| Crystal | Case | Functional | Remark | Result |
|---|---|---|---|---|
| a-SiO2 with a surface OH coverage of 4.1 per nm² | reaction O-H* + Ru(EtCp)2 → O-Ru(EtCp)* + EtCpH (Ru(EtCp)2 = bis(ethylcyclopentadienyl)ruthenium) at a full inhibitor layer of benzoic acid (bound by PhCOOH + OH* → C7H5O2* + H2O; 3.4 per nm²), 1.45 nm² periodic slab, gas held at 10 Pa | transition-state theory on HSE06-D3(BJ)//r2SCAN+rVV10 | not checked against measurements; from a constrained structure, not a true saddle; one patch of a glass that a learned potential made; the final products' energy is unknown; the slab has a lower form; with estimated vibrations | log10 of the net turnover frequency in s⁻¹ at 150 °C, neglecting competing reactions -83.0; log10 of the net turnover frequency in s⁻¹ at 250 °C, neglecting competing reactions -67.7; log10 of the net turnover frequency in s⁻¹ at 350 °C, neglecting competing reactions -57.4 |
| bare TiN(100) | reaction [C4H9S]* + ZrCp(NMe2)3 → NMe2* + [C4H9S]Zr(C5H5)(NMe2)2 (ZrCp(NMe2)3 = (cyclopentadienyl)tris(dimethylamido)zirconium) at a full inhibitor layer of butanethiol (bound by BuSH → C4H9S* + ½ H2; 5.6 per nm²), less one molecule per cell,, 1.78 nm² cell, gas at 10 Pa | transition-state theory on rev-vdW-DF2//r2SCAN+rVV10 | not checked against measurements; from a constrained structure, not a true saddle; the reference layer relaxed to a lower form; with estimated vibrations | log10 of the reaction probability per impingement at T = 250 °C -54.1 |
| clean Cu(100) | reaction Ru(tmm)(CO)3 → Ru(tmm)(CO)2* + CO* (Ru(tmm)(CO)3 = tricarbonyl(trimethylenemethane)ruthenium) at a full inhibitor layer of (dimethylamino)trimethylsilane (bound by SiMe3(NMe2) → SiC5H14N* + ½ H2; 2.0 per nm²), less one molecule per cell,, 1.01 nm² periodic slab, gas held at 10 Pa | transition-state theory on optB88-vdW//r2SCAN+rVV10 | not checked against measurements; with estimated vibrations | k_B T² d ln k/dT for the reaction from the adsorbed state at 250 °C 0.28 eV; log10 of the surface reaction rate constant relative to the adsorbed state, k in s⁻¹, T = 250 °C 10.4; log10 of the reverse rate constant in s⁻¹ at 250 °C 4.9; log10 of the one-way (forward) rate per site in s⁻¹ at 250 °C, with no reverse reaction 4.1 |
| clean W(110) | reaction MoO2Br2 → MoO2Br* + Br* at a full inhibitor layer of aniline (bound by aniline → C6H6N* + ½ H2; 2.7 per nm²), less one molecule per cell,, 1.48 nm² of surface per supercell | optB88-vdW//r2SCAN+rVV10 | not checked against measurements | ΔE_TS (vs. separated reactants) -5.08 eV; activation barrier relative to the adsorbed state 0.24 eV; inhibitor-induced shift in transition-state energy (inhibited minus uninhibited surface, each at its best site) -0.11 eV; adsorbed-product state energy with respect to the isolated reactants -5.14 eV |
| amorphous HfO2 with 6.7 OH per nm² | reaction O-H* + Hf(NMe2)4 → O-Hf(NMe2)3* + HNMe2 (Hf(NMe2)4 = tetrakis(dimethylamido)hafnium) at a full inhibitor layer of pinacolborane (bound by HBpin + H* → BC6H12O2* + H2; 3.3 per nm²), 1.19 nm² cell, gas at 10 Pa | transition-state theory on HSE06-D3(BJ)//r2SCAN+rVV10 | not checked against measurements; from a constrained structure, not a true saddle; one patch of a glass that a learned potential made; the final products' energy is unknown; with estimated vibrations | log10 of the net turnover frequency in s⁻¹ at 150 °C, neglecting competing reactions -79.3; log10 of the net turnover frequency in s⁻¹ at 250 °C, neglecting competing reactions -65.2; log10 of the net turnover frequency in s⁻¹ at 350 °C, neglecting competing reactions -55.6 |
| bare cubic TaN(100), distorted | reaction MoCl5 → MoCl4* + Cl*, 1.54 nm² cell, gas at 10 Pa | transition-state theory on optB88-vdW//r2SCAN+rVV10 | r2SCAN+rVV10 missed its lab check on sticking probabilities; from a constrained structure, not a true saddle; the ideal slab's distortion is peculiar to this cell; with estimated vibrations | log10 of the reverse rate constant in s⁻¹ at 250 °C 2.7 |
| (0001) face of ruthenium with atomic oxygen adsorbed in one of every four hcp hollows (2×2 periodicity) | reaction MoCl5 → MoCl4* + Cl* at a full inhibitor layer of aniline (bound by aniline → C6H6N* + ½ H2; 4.0 per nm²), less one molecule per cell,, 1.76 nm² of surface per supercell | r2SCAN+rVV10 | - | atoms-in-molecules (AIM) charge of the reacting Ru atom at the transition state 0.38 e; atoms-in-molecules (AIM) charge of the reacting O atom at the transition state -1.07 e; atoms-in-molecules (AIM) charge of the reacting Mo atom at the transition state 1.90 e; atoms-in-molecules (AIM) charge of the reacting Cl atom at the transition state -0.44 e |
| clean Mo(110) | reaction [C6H13S]* + Mo(CO)6 → [C6H13S]Mo(CO)5* + CO at a full inhibitor layer of hexanethiol (bound by HexSH → C6H13S* + ½ H2; 5.9 per nm²), 1.54 nm² periodic slab, gas held at 10 Pa | transition-state theory on optB88-vdW//r2SCAN+rVV10 | not checked against measurements; from a constrained structure, not a true saddle; the final products' energy is unknown; the top may be a constrained point on the way into the layer; with estimated vibrations | log10 of the net turnover frequency in s⁻¹ at 150 °C, neglecting competing reactions -69.8; log10 of the net turnover frequency in s⁻¹ at 250 °C, neglecting competing reactions -57.1; log10 of the net turnover frequency in s⁻¹ at 350 °C, neglecting competing reactions -48.4 |
| disordered RuO2 layer on Ru(0001), with 3.8 OH per nm² (a model of ruthenium's native oxide) | H2 adsorbed on a full inhibitor layer of bis(dimethylamino)dimethylsilane (bound by SiMe2(NMe2)2 + H* → SiC4H12N* + C2H7N; 1.9 per nm²), 1.57 nm² of surface per supercell | r2SCAN+rVV10 | one patch of a glass that a learned potential made; the reference surface relaxed to a lower form | shortest H–O distance between the molecule and the surface (H in the molecule, O in the surface) 2.55 angstrom; q_Bader of the adsorbed molecule 0.00 e |
| a-Ta2O5 with a surface OH coverage of 4.7 per nm² | tricarbonyl(trimethylenemethane)ruthenium adsorbed on a full inhibitor layer of butylphosphonic acid (bound by BuPO3H2 + OH* → PC4H10O3* + H2O; 4.7 per nm²), less one molecule per cell,, 1.27 nm² periodic slab, gas held at 10 Pa | transition-state theory on HSE06-D3(BJ)//r2SCAN+rVV10 | not checked against measurements; one patch of a glass that a learned potential made; the reference layer relaxed to a lower form; the slab has a lower form; with estimated vibrations | log10(θ) at adsorption-desorption equilibrium for the intact molecule, 250 °C, reactions ignored -8.2 |
| amorphous WO3 with 4.1 OH per nm² (a model of tungsten's native oxide) | reaction [C4H9O3P]H* + Ru(EtCp)2 → [C4H9O3P]Ru(EtCp)* + EtCpH (Ru(EtCp)2 = bis(ethylcyclopentadienyl)ruthenium) at a full inhibitor layer of butylphosphonic acid (bound by BuPO3H2 + OH* → PC4H10O3* + H2O; 1.4 per nm²), 1.46 nm² cell | optB88-vdW//r2SCAN+rVV10 | not checked against measurements; an electron may have moved between the precursor and the surface; may be too low, as electrons probably enter the slab's coarsely sampled conduction band; one patch of a glass that a learned potential made | ΔE_TS (vs. separated reactants) 1.09 eV |
| amorphous MoO3 with 4.1 OH per nm² (a model of molybdenum's native oxide), carrying the product of Ru(PhEt)(Et-chd) → Ru(PhEt)* + Et-chd | reaction Ru(PhEt)* + H2 → Ru(H2)* + PhEt, 1.46 nm² periodic slab, gas held at 10 Pa | transition-state theory on HSE06-D3(BJ)//r2SCAN+rVV10 | not checked against measurements; a lower path may exist; from a constrained structure, not a true saddle; its electronic state is in doubt; one patch of a glass that a learned potential made; the precursor's own reaction is doubtful; with estimated vibrations | log10 of the reaction probability per impingement at T = 250 °C -7.3 |
| hydroxylated hexagonal La2O3(0001), with 10.0 OH per nm² | reaction O-H* + Ru(dmbd)(CO)3 → O-Ru(CO)3(dmbd·H)* (Ru(dmbd)(CO)3 = tricarbonyl(2,3-dimethylbutadiene)ruthenium), 1.20 nm² cell | HSE06-D3(BJ)//r2SCAN+rVV10 | not checked against measurements; other bonds change too; the slab has a lower form; the surface has many forms, and lower ones may exist | adsorbed-product state energy with respect to the isolated reactants 0.35 eV |
| amorphous Si3N4 surface with 4.3 F atoms and 4.3 NH groups per nm² | reaction Ru(dmbd)(CO)3 → RuC9H10O3* (in which the surface's Si-N bond parts; Ru(dmbd)(CO)3 = tricarbonyl(2,3-dimethylbutadiene)ruthenium), 1.16 nm² periodic slab, gas held at 10 Pa | transition-state theory on r2SCAN+rVV10 | this method missed its lab check on sticking probabilities; its edge-sharing tetrahedra may be unusually reactive; one patch of a glass that a learned potential made; the product can fall back, so it assumes a further step that takes 1 s; the slab has a lower form; with estimated vibrations | log10 of the net turnover frequency in s⁻¹ at 150 °C, neglecting competing reactions -18.2; log10 of the net turnover frequency in s⁻¹ at 250 °C, neglecting competing reactions -15.2; log10 of the net turnover frequency in s⁻¹ at 350 °C, neglecting competing reactions -13.2; log10 of the net turnover frequency in s⁻¹ at 450 °C, neglecting competing reactions -12.6 |
| bare NiAl(110) | reaction Hf(OtBu)4 → C16H35HfO4* + H* (by C-H scission; Hf(OtBu)4 = tetrakis(tert-butoxo)hafnium), 0.92 nm² cell, gas at 10 Pa | transition-state theory on rev-vdW-DF2//r2SCAN+rVV10 | this method missed its lab check on sticking probabilities; assumes that the H is carried off; crowded by its periodic images | log10 of the net turnover frequency in s⁻¹ at 150 °C, neglecting competing reactions 0.4; log10 of the net turnover frequency in s⁻¹ at 250 °C, neglecting competing reactions -1.1; log10 of the net turnover frequency in s⁻¹ at 350 °C, neglecting competing reactions -2.2; log10 of the net turnover frequency in s⁻¹ at 450 °C, neglecting competing reactions -2.9 |